Computed values

HfCp(NMe2)3 adsorbed on bare bixbyite In2O3(111) (molecular adsorbate, areal density 0.56 nm⁻²) was studied in r2SCAN+rVV10, where its shortest bond from adsorbate N to surface In equals 2.31 Å, its shortest bond from adsorbate Hf to surface O equals 2.20 Å, its largest change in Hf–N bond distance upon adsorption equals 0.230 Å, its largest change in Hf–C bond distance upon adsorption equals 0.099 Å and its largest change in C–N bond distance upon adsorption equals 0.023 Å.
Within r2SCAN+rVV10, NH3 adsorbed on InP(100)-(2×2), ending in P dimers with one H each (coverage 0.72 per nm², intact) is found to have a shortest bond from adsorbate N to surface In of 2.60 Å and a largest change in N–H bond distance upon adsorption of 0.004 Å.
Within r2SCAN+rVV10, N atom adsorbed on bare In0.5Ga0.5As(110) (0.69/nm² coverage) (remark: the alloy is an ordered stand-in; a bond of the surface opens) is found to have a shortest bond from adsorbate N to surface In of 2.13 Å, a shortest bond from adsorbate N to surface Ga of 1.90 Å and a shortest bond from adsorbate N to surface As of 1.84 Å.